DFT results

r²SCAN with HSE06 band edges run on trigonal GaHgTlF6 (P312, no. 149) (remark: only lower bounds) finished: n-type Fermi-level limit below the conduction band edge = 1.91 eV
r²SCAN+rVV10 with HSE06 band edges run on Er2MgSe4 (Fd-3m), Mg vacancy, in the growth that favours it most finished: defect formation energy of the +2 charge state for E_F at the valence band edge = 1.67 eV, defect formation energy of the -1 charge state for E_F at the valence band edge = 2.77 eV, defect formation energy of the -2 charge state for E_F at the valence band edge = 3.33 eV
r²SCAN+rVV10 run on (100) monoclinic GaBa2GeN surface (P21/m, no. 11), BaN termination above Ba finished: half the trace of the surface stress tensor (tensile positive) = 1.1 N/m
DD-RSH-CAM run on β-lead(II) tellurite, Pb self-interstitial finished: double acceptor level (-/2-) above E_v = 3.97 eV, double acceptor level (-/2-) below E_c = 0.62 eV
r²SCAN+rVV10 with HSE06 band edges run on orthorhombic SrBa2As4 (Fdd2, no. 43), Sr vacancy, in the growth regime where the defect forms most readily (remark: further charges may be stable) finished: defect formation energy of the -2 charge state for E_F at the valence band edge = 3.17 eV
r2SCAN meta-GGA run on Mn2As (P4/nmm), (101) surface, ending in Mn over Mn and As finished: change in distance of the outermost Mn atoms from the slab midplane on relaxation = -0.59 Å
r2SCAN meta-GGA run on (103) orthorhombic InAg2SrGe surface (Imm2, no. 44), a half layer of In termination above Ge finished: vacuum work function = 3.44 eV
r2SCAN meta-GGA run on (51-2) monoclinic Al3Mo surface (C2/m, no. 12), Al3Mo termination above Al3Mo finished: E_surf = 1.82 J m-2
r²SCAN+rVV10 run on orthorhombic GaAu2Ba6 (Fmmm, no. 69) finished: E_exf = 43.5 meV Å⁻², energy per atom required to isolate a layer from the bulk = 238 meV per atom, Fermi-level DOS of the isolated layer = 0.94 per eV per atom, monolayer work function = 2.88 eV, net magnetisation M of the isolated layer = 0.99 μB per formula unit
HSE06 hybrid DFT run on monoclinic trizinc diarsenate (Zn3(AsO4)2) (P21/c, no. 14), O self-interstitial finished: donor level (+/0) above E_v = 1.67 eV, donor level (+/0) below E_c = 2.72 eV, transition level (0/2-) above E_v = 2.88 eV, transition level (0/2-) below E_c = 1.50 eV
r²SCAN+rVV10 with HSE06 band edges run on monoclinic C6H6NNaO3S (P21/c, no. 14), C vacancy, position 4e, fractional coordinates 0.42, 0.5, 0.81, with the crystal's decomposition phases as atomic reservoirs (remark: further charges may be stable) finished: defect formation energy of the 0 charge state for E_F at the valence band edge = 0.75 eV
r²SCAN+rVV10 run on Ca2FeCoB2 (P-4m2) finished: net spin moment = 0.00 Bohr magnetons per atom
r²SCAN with HSE06 band edges run on walstromite (Ca2BaSi3O9), F replacing O, Wyckoff 2i, x = 0.4, y = 0.11, z = 0.23, growth conditions giving the defect its lowest formation energy finished: defect formation energy of the +1 charge state for E_F at the valence band edge = -2.72 eV, defect formation energy of the 0 charge state for E_F at the valence band edge = 2.59 eV, defect formation energy of the -1 charge state for E_F at the valence band edge = 7.04 eV
r2SCAN meta-GGA run on (10-2) monoclinic Cu3AgF9 surface (P21/m, no. 11), 2 F termination above 2 F and AgF finished: vacuum work function = 7.45 eV
r2SCAN meta-GGA run on hexagonal Ga3Ti2Zr3 (P63/mcm, no. 193), dilute Si impurity (remark: it replaces Ga; with a chemical potential of -1.44 eV for the replaced atom) finished: solution energy referenced to the solute's elemental chemical potential = -2.31 eV
r²SCAN with HSE06 band edges run on ZnGaAsS (R3m), S vacancy, in the growth that favours it most (remark: further charges may be stable) finished: defect formation energy of the -4 charge state for E_F at the valence band edge = 9.36 eV
r2SCAN meta-GGA run on (001) orthorhombic Co6MgAsP3 surface (Amm2, no. 38), Mg termination above Co finished: vacuum work function = 3.53 eV
r²SCAN with HSE06 band edges run on tetragonal ZnCdHg2S4 (I-42m, no. 121), Li replacing Zn finished: transition level (+/-) above E_v = 0.31 eV, transition level (+/-) below E_c = 1.06 eV
r2SCAN meta-GGA run on (111) Heusler SnVFe2 surface, Sn termination above Fe and, on the other side, Fe termination above V finished: mean surface energy γ = 1.93 J m-2, azimuthally averaged mean surface stress (tensile > 0) = 1.8 N/m
r²SCAN with HSE06 band edges run on Cu6SnWS8 (F-43m), Nb on W's site finished: unpaired electron number in the q = 0 state = 1, unpaired electron number in the q = -1 state = 0.00
r²SCAN+rVV10 with HSE06 band edges run on orthorhombic lead bromoiodide (PbIBr) (Pnma, no. 62), I vacancy (remark: further charges may be stable) finished: free-to-bound emission linewidth at 300 K (hole capture in charge state 0) = 0.57 eV
r²SCAN with HSE06 band edges run on MgCuP (Pnma), Si on P's site, in the growth that favours it most finished: defect formation energy of the 0 charge state for E_F at the valence band edge = 1.52 eV, defect formation energy of the -1 charge state for E_F at the valence band edge = 1.53 eV
r²SCAN+rVV10 with HSE06 band edges run on orthorhombic Bi2MgBa2 (Cmc21, no. 36), O replacing Bi, lattice site 4a (0 0.17 0.73), growth environment most favourable for its incorporation finished: formation energy (E_F = E_g/2) = 2.46 eV
HSE06 hybrid DFT run on (011) beta-calcium pentafluoroaluminate surface, a half layer of F termination above F, from the bulk band edges finished: EA = 1.26 eV